At the r2SCAN with HSE06 band edges level, a Li_Be center in monoclinic Be2Ge2AsP3 [C2, monoclinic] (at the allowed chemical potentials that minimize its formation energy) shows an E_f(q = 0, EF = E_VBM) of 1.77 eV and an E_f(q = -1, EF = E_VBM) of 1.80 eV.